Computed values

Pt3Ir3Ti2B2 (space group P4mm) by r2SCAN+SOC => density of states within about 0.2 eV of the Fermi level 0.462 states/eV per atom
RuVHf2 (space group P4/mmm) by MACE-MPA-0 (machine-learned potential) => shear modulus (Hill average) 64.42 GPa, Young's modulus (Hill average) 168.2 GPa, elastic constant C11 254.3 GPa, elastic constant C12 83.36 GPa, elastic constant C13 91.98 GPa, elastic constant C33 257.2 GPa